Formula; System; Method; Remark; Result
gas-phase fragmentation of MoSF₂⁺ to F⁺ and neutral MoSF; -; ωB97M-V//ωB97X-D3(BJ); not checked against measurements; dissociation energy at 0 K 13.73 eV
a-In–Ga–Zn–O with cation ratio In:Ga:Zn = 1:1:2; O atom (bonded to 3 In and 1 Zn at 1.91 to 2.25 Å), melt-quench model no. 5, without defects; LAK on r2SCAN geometries; "such values missed their lab check; a learned potential made the glass"; quadrupole coupling C_Q of ¹⁷O -0.77 MHz